Q: What does r²SCAN give for a neutral C vacancy in tetragonal YC2 (space group I4/mmm) (24-atom cell, C-rich)?
A: The formation enthalpy is 0.65 eV.

Q: What does GGA-PBEsol give for the (0 1 0) facet of orthorhombic TiNiSi (space group Pnma, orthorhombic) (5.4 Å thin film)?
A: The E_vac − EF is 4.59 eV.

Q: What does GLLB-SC give for Ge2BiSbTe5 (space group Cm)?
A: The CBM effective mass is 0.13 m_0.

Task: estimate the GGA-PBEsol result for WTaSTe3 (space group Pm) (remark: doubtful).
Answer: c lattice constant 13.76 Å

Q: What does AM05 give for InAl3AsPSb2 (space group Cm)?
A: The hole eff. mass (directional harmonic avg.) is 0.167 m_0.

Task: estimate the GGA-PBEsol result for Ba2SnTiO6 (space group P4/mmm, tetragonal).
Answer: second-order elastic constant C44 109.4 GPa

Task: estimate the GGA-PBE result for the (1 1 0) facet of ordered Sn0.5Ge0.5O2 (space group I41md, tetragonal) (6.9 Å thin film) (remark: doubtful: it includes the strain energy of another functional's geometry).
Answer: surface energy γ 0.78 J m-2

Task: estimate the revPBE result for the (0 1 0) facet of AlNbO4 (space group Pbcn, orthorhombic) (5.6 Å thin film).
Answer: ionization potential (IP) 7.20 eV

Q: What does r2SCAN+D3(BJ) give for Al2B2PN3 (space group Fmm2, orthorhombic) (remark: doubtful)?
A: The hole eff. mass (directional harmonic avg.) is 0.660 m_0.

Q: What does GGA-PBE give for HfSiC2 (space group P3m1)?
A: The frequency of the lowest Γ-point optical mode (negative values denote imaginary frequencies) is 31.32 cm^-1.

Task: estimate the GGA-PBE result for the (1 1 0) facet of β-MoGe2 (space group I4/mmm, tetragonal) (4.7 Å thin film).
Answer: average DOS within approximately ±0.2 eV of the Fermi level 1.042 states/eV per atom

Experimentally, SiO2 (amorphous) has an electron affinity of 0.9 eV (298 K).
Q: What does GGA-PBE give for the (001) surface of alpha-cristobalite SiO2 (space group P41212) (8.6 Å film)?
A: The electron affinity (EA) is 4.09 eV.

Task: estimate the PW91 result for the (11-20) surface of SrSi2 (space group R-3m) (3.9 Å film) (remark: doubtful: it includes the strain energy of another functional's geometry).
Answer: surface energy γ 0.72 J m-2

Task: estimate the GGA-PBE result for the (0 0 1) facet of ordered Hf0.5Ti0.5O2 (space group P2/c, monoclinic) (5.1 Å thin film).
Answer: theoretical direct gap Eg,dir 2.845 eV

Q: What does r2SCAN+rVV10 give for the (1 1 1) facet of L12 MnPt3 (space group Pm-3m, cubic) (6.7 Å thin film) (remark: doubtful: it includes the strain energy of another functional's geometry)?
A: The surface energy γ is 2.15 J m-2.

Task: estimate the MS2 result for TaS4 (space group P4/mcc).
Answer: average DOS within approximately ±0.4 eV of the Fermi level 0.217 states/eV per atom

Task: estimate the SevenNet-l3i5 (machine-learned potential) result for a Ga dopant on a Ge site in Mg2SnGeO6 (space group R3, rhombohedral) (1 out of 4).
Answer: substitutional energy 0.57 eV

Task: estimate the GGA-PBE result for a neutral Sn-on-Si antisite (next to 4 Si) in ordered Sn0.125Si0.875 (space group P-43m, cubic) (32-site supercell).
Answer: theoretical energy gap between occupied and unoccupied states 0.190 eV

Q: What does EAM (force field) give for W5Re2 (space group C2/m)?
A: The bulk modulus is 427 GPa.

Q: What does LDA give for a freestanding sheet of ordered Sn0.5Ge0.5Se (space group Pmc21, orthorhombic) (layer count 1) (remark: doubtful)?
A: The electron affinity (EA) is 4.02 eV.

Task: estimate the GGA-PBE result for rock-salt TiN (space group Fm-3m).
Answer: average DOS within approximately ±0.2 eV of the Fermi level 0.426 states/eV per atom and average vF 6.998 10⁵ m/s

Q: What does GGA-PBE give for the (001) surface of RuCo5 (space group P2/m) (12.4 Å film)?
A: The average nearest-neighbor distance ⟨dNN⟩ is 2.477 Å, the height difference between the highest and lowest nuclei in the film is 10.35 Å and the shortest interatomic distance is 2.452 Å.

Task: estimate the GGA-PBEsol result for a neutral Al-on-Sb antisite (next to 1 Al and 3 Ga) in Ga2AlPSb2 (space group P3m1, trigonal) (24-site supercell).
Answer: average DOS within approximately ±0.4 eV of the Fermi level 0.211 states/eV per atom

Q: What does HSE06+D3(BJ) give for Sb substituting for As (next to 4 Ga) in InGa2AlAs4 (space group R3m) (1 in 16)?
A: The theoretical largest gap near EF is 0.765 eV and the theoretical energy gap between occupied and unoccupied states is 0.765 eV.

Task: estimate the TPSS result for YMn6Sn2Ge4 (space group P-6m2).
Answer: net magnetic moment μ 0.92 μB/atom

Q: What does PBE+D3(BJ) give for a neutral vacant F site in rutile MgF2 (24-site supercell) (remark: doubtful: a missing or small moment may come from starting with too little spin, or none)?
A: The total spin moment per cell is 0.000 μ_B and the largest local spin magnetic moment μ_spin is 0.000 μ_B.

Task: estimate the RPBE result for the (11-20) facet of HfMoC (space group P3m1, trigonal) (6.3 Å thin film) (remark: doubtful: it includes the strain energy of another functional's geometry).
Answer: surface energy γ 2.53 J m-2

Q: What does GGA-PBE give for a neutral vacant Li site in Li2IrReO6 (space group R-3, rhombohedral) (40-site supercell)?
A: The total spin moment per cell is 0.993 μ_B and the largest local spin magnetic moment μ_spin is 0.245 μ_B.

Task: estimate the PET-MAD-S 1.6 (machine-learned potential) result for the (0 0 1) facet of WMo2Si6 (space group C222, orthorhombic) (19.7 Å thin film).
Answer: surface energy γ 1.75 J m-2

Task: estimate the LDA (VWN) result for a freestanding sheet of 1T-FeCl2 (space group P-3m1, trigonal) (2 layers thick).
Answer: average DOS within approximately ±0.2 eV of the Fermi level 0.829 states/eV per atom, degree of spin polarisation around EF -100 % and largest local spin magnetic moment μ_spin 3.493 μ_B

Q: What does PBE+D3(BJ) give for a Bi dopant on a Sn site in SnMoS4 (space group P-6m2, hexagonal) (doped at 1 in 4, biaxially strained by -2% in the (0001) plane)?
A: The unit-cell edge length a is 3.300 Å, the c lattice constant is 12.11 Å, the avg. dopant–NN distance (6 neighbors) is 2.649 Å and the per-atom volume change ΔV/V0 is 1.240 %.

Q: What does r2SCAN+D3(BJ) give for Sn4S7Se (space group Cm)?
A: The unit-cell edge length a is 24.82 Å, the cell parameter along the b axis is 3.682 Å, the c lattice constant is 6.369 Å and the conventional unit cell angle β is 104.9 degrees.